{"compound": "Mg4TaPt5", "space_group": "P4/mmm", "method": "r²SCAN", "bulk modulus [GPa]": 152}
{"compound": "La3Au2Si4", "space_group": "C2/m", "method": "r²SCAN", "bulk modulus [GPa]": 95}
{"compound": "Sc4Sb3Se", "space_group": "Cmmm", "method": "r²SCAN", "bulk modulus [GPa]": 73}
{"compound": "YNi2IrB", "space_group": "P4/mmm", "method": "r²SCAN", "bulk modulus [GPa]": 178}
{"compound": "ortho-II Ba4Y2Cu6O13", "method": "r²SCAN", "bulk modulus [GPa]": 108}
{"compound": "Ti2NbPt", "space_group": "Ama2", "method": "r²SCAN", "bulk modulus [GPa]": 182}
{"compound": "LiBaP", "space_group": "P6_3/mmc", "method": "r²SCAN+rVV10", "bulk modulus [GPa]": 43}
{"compound": "SrMg2ZnF8", "space_group": "Cmmm", "method": "r²SCAN", "bulk modulus [GPa]": 89}